First-principles data

According to r²SCAN+rVV10, OsOCl₄ (P2₁/c) has a mean atoms-in-molecules (AIM) charge on Os of 1.93 e, a mean atoms-in-molecules (AIM) charge on O of -0.56 e and a mean atoms-in-molecules (AIM) charge on Cl of -0.34 e. According to r2SCAN, YRuF6 (C2/m) has a principal EFG component V_zz at the Y site of -3.45 ×10²¹ V/m², an asymmetry parameter of the electric field gradient at Y of 0.17, a principal EFG component V_zz at the Ru site of -25.0 ×10²¹ V/m², an asymmetry parameter of the electric field gradient at Ru of 0.01, a magnitude of C_Q(Ru) of 278 MHz and a highest nuclear quadrupole resonance frequency of ruthenium of 83.3 MHz. According to r2SCAN, La₂CdB₁₀O₁₉ (C2) has a convex hull distance ΔE_hull of 0.0 meV per atom, a crystal binding energy relative to isolated atoms of 6.68 eV/atom and a theoretical density of 4.04 g/cm^3. According to r2SCAN, Ca5Pd2 (C2/c) has a density of states at the Fermi energy of 0.57 per eV per atom. At the r2SCAN level, BeGaAlSe₄ (I4̄) shows an effective mass of holes in the a–b plane of 0.67 m0 and a hole mass parallel to the c-axis of 0.94 m0. At the r²SCAN+rVV10 shifted to the HSE06 gap level, ordered CsYSe₀.₅S₁.₅ (P3m1) shows an ordinary-ray index of refraction at a wavelength of 589 nm of 2.32 and an index of refraction for c-polarized light (589 nm) of 2.26. According to r2SCAN, Y₃Cu₂Ga₄ (C2/m) has a (ρλ)_max (worst transport axis) of 24.2 ×10⁻¹⁶ Ω m². At the r²SCAN+U level, V₂(PO₄)₃ (P2₁/c) shows a net magnetization of 0.06 μB per atom.